Simulation summary

amorphous HfO₂ film surface with an areal OH density of 6.7/nm², reaction O-[C4H12NSi]* + Hf(OiPr)4 → O-Hf(OiPr)3* + [C4H12NSi]OiPr (Hf(OiPr)4 = tetraisopropoxohafnium) at a full inhibitor layer of bis(dimethylamino)dimethylsilane (bound by SiMe2(NMe2)2 + H* → SiC4H12N* + C2H7N; 1.7 per nm²), less one molecule per cell,, 1.19 nm² cell, gas at 10 Pa / transition-state theory on optB88-vdW//r²SCAN+rVV10 (remark: not checked against measurements; crowded by its periodic images; one patch of a glass that a learned potential made; with estimated vibrations) / base-10 logarithm of the per-site net rate in s⁻¹ at 150 °C, assuming no competing reactions: -6.3 / base-10 logarithm of the per-site net rate in s⁻¹ at 250 °C, assuming no competing reactions: -2.7 / base-10 logarithm of the per-site net rate in s⁻¹ at 350 °C, assuming no competing reactions: -2.9
SiOCH model surface of methylated a-SiO₂ (2.8 Si-CH₃/nm², 1.4 OH/nm²), bis(hexafluoroacetylacetonato)copper adsorbed, 2.90 nm² cell / r²SCAN+rVV10 (remark: one patch of a glass that a learned potential made; the slab may have a lower form) / d_min(O_molecule–H_surface): 2.10 angstrom / net Bader charge of the adsorbed molecule: -0.05 e